We ran one-shot HSE06 on r²SCAN+rVV10 orbitals and geometries on a free-standing (011) film of 8 cation layers cut from monoclinic (P21/c) ZrO2 (bare) (remark: not checked against measurements; the k-mesh can miss a band edge) and found that its bulk-referenced electron affinity (average of the two surfaces) is 1.71 eV.

When a vacuum-separated HfO2 (011) slab containing 8 cation layers and constructed from the monoclinic structure (space group P21/c) (peroxo groups on both surfaces from 3 additional O per 37 Å² on each) is calculated with r²SCAN+rVV10 (remark: not checked against measurements; the k-mesh can miss a band edge), the EA (bulk band edge, higher-vacuum-level surface) is 4.42 eV and the electron affinity χ of the lower-E_vac face, referenced to the bulk conduction band minimum is 3.18 eV.

When a vacuum-separated Hf0.5Zr0.5O2 (100) slab containing 8 cation layers and constructed from the monoclinic structure (space group P21/c) (Hf and Zr ordered on alternating planes, unpassivated) is calculated with one-shot HSE06 on r²SCAN+rVV10 orbitals and geometries (remark: not checked against measurements; the k-mesh can miss a band edge), the bulk-referenced electron affinity (average of the two surfaces) is 3.10 eV.

When a free-standing (001)-oriented anatase TiO2 film (I41/amd, 6 cation layers thick) ((2×2) surface cell of 57 Å², 1 H2O adsorbed per side) is calculated with one-shot HSE06 on r²SCAN+rVV10 orbitals and geometries (remark: not checked against measurements; sensitive to the arrangement of H; one-shot gaps come out too wide in this compound; the k-mesh can miss a band edge), the E_ea averaged over the two sides is 3.64 eV and the computed E_g (counting any surface states) is 4.04 eV.